{"compound": "monoclinic Zr2TiSnO8", "space_group": "P2", "method": "r2SCAN meta-GGA", "frequency of the most intense IR-active phonon [1/cm]": 440, "integrated intensity of the strongest infrared absorption band [km/mol]": 2210, "total infrared intensity [km/mol]": 16706, "max. polar LO freq. [1/cm]": 788}